Calculated properties

Calculations on interstitial H in amorphous InGaZnO4 (charge -1, with H bonded to Ga at 1.69 Å, Zn at 1.74 Å, and 2.56 Å from the nearest O) with r2SCAN (remark: a learned potential made the glass; this method's wavenumbers just missed their lab check) yield a highest harmonic wavenumber of H of 1498 1/cm and a net Bader charge of H of -0.45 e.